| Compound | Symmetry | Case | Functional | Distance from the Co atom to its nearest neighbour, P (charge 0) [Å] | Displacement of the Co atom from the lattice site (charge 0) [Å] | Distance from the Co atom to its nearest neighbour, P (charge -1) [Å] | Displacement of the Co atom from the lattice site (charge -1) [Å] |
|---|---|---|---|---|---|---|---|
| tetragonal ordered In0.5Al0.5P | P-4m2, no. 115 | cobalt replacing aluminum | HSE06 hybrid DFT | 2.36 | 0.03 | 2.38 | 0.00 |